compound, symmetry, case, functional, remark, computed band gap [eV], experimental value
IrPS, No. 198, +2.4% [001] uniaxial strain, GW (G0W0 from HSE06), -, 2.50, -
AlN, -, shear strain of +1.5% between the [0001] and [1-100] directions, hybrid DFT (HSE06), -, 5.63, "unstrained AlN (wurtzite, P63mc): band gap = 6.23 eV"
Ca2C3, Pnnm, -, DFT (r2SCAN), -, 1.80, -
PbSi3CGe3, Pmm2, -, GFN1-xTB (tight binding), doubtful: so small a gap may close between the k-points, 0.09, -
BeSnP2, No. 122, -, HSE03, -, 1.48, -
cubic double perovskite Sr2AlNbO6, -, (111)-plane biaxial strain: +3%, rSCAN, -, 3.24, -
WMo3Se8, No. 187, +1.5% [11-20] uniaxial strain, vdW-DF-cx, -, 0.78, -
CdSe, R3m, -, DD-RSH-CAM, -, 1.94, CdSe (hexagonal (α)): band gap = 1.7 eV (direct)
CuAlF6, No. 148, -, HISS, -, 4.79, -
Hf3ZrO8, No. 115, (100)-plane biaxial strain: -0.75%, hybrid DFT (HSE06), -, 6.02, -
Al5As3Bi2, R3m, on the lattice of Al5As3Sb2, PBE0, -, 1.33, -
Ga4AlP2BiSb2, Cm, -, hybrid DFT (HSE06), -, 0.75, -